Computed values

transition-state theory on rev-vdW-DF2//r²SCAN+rVV10 (no better than guessing on published processes) predicts that the initial uptake of tetrakis(dimethylamido)hafnium after the inhibitor benzaldehyde (100 Pa; a full layer wherever it stays) on W(110) (bare) against a-Si₃N₄ terminated by NH₂ at 4.3 per nm² and NH at 4.3 per nm² (under 10 Pa of precursor) (remark: this method missed its lab check on sticking probabilities; first steps on ideal surfaces, not a film's selectivity; one patch of a glass that a learned potential made; the slab has a lower form; this approach missed its lab check on selectivity; uptake on W(110) may be too high) has a log10 of the uptake rate on W(110) over that on Si3N4 (150 °C) of -4.3, a log10 of the uptake rate on W(110) over that on Si3N4 (250 °C) of -3.5 and a log10 of the uptake rate on W(110) over that on Si3N4 (350 °C) of -2.9.